Formula	Case	Method	Remark	Result
α-cristobalite SiO₂(101) with 4.9 F atoms per nm²	ligand transfer F* + SiCl4 → Cl* + SiFCl3, which hands Cl to a top Si atom (originally bonded to 3 O and 1 F), 1.63 nm² supercell	r²SCAN+rVV10	not checked against measurements	binding energy of the reactant on the surface before reaction (negative if bound) -0.37 eV; ΔE_rxn (separated reactants → separated products) 0.00 eV; ΔE from separated reactants to adsorbed products, prior to desorption -0.40 eV; energy of the desorbed gaseous product relative to its adsorbed state 0.40 eV
p(2×2) asymmetric-dimer reconstruction of bare Si(100)	etch step COF2(g) → COF (on 2 Si) + F (on 1 Si) (COF2 breaking its C-F bond), 1.18 nm² supercell	HSE06-D3(BJ)//r²SCAN+rVV10	not checked against measurements	binding energy of the reactant on the surface before reaction (negative if bound) -1.38 eV; reaction energy ΔEr from the isolated reactants to the product -2.85 eV